| crystal | case | method | remark | ICOHP(F-Si), mean for added F bonded to 1 Si [eV] |
|---|---|---|---|---|
| initially bare Si0.5Ge0.5(100), with buckled dimers (p(2×2)), after adsorbing 6.5 HF per nm² | 1.23 nm² cell | r²SCAN+rVV10 | a rebuilt layer, which a real surface needn't reach; from a provisional projection; one random arrangement of the alloy | -8.62 |